Computed values

crystal; system; theory; remark; (+1/0) charge transition level above the VBM of amorphous In3GaZn2O8 [eV]
N_O defect near the interface between amorphous HfO2 and the amorphous In3GaZn2O8 beneath it; a-In3GaZn2O8 side of interface 1, d = 0.5 Å; TASK; "one site in one model; one charge is only metastable; the glass itself may hold the carrier; the same calculation in HSE06 missed its lab check"; -0.02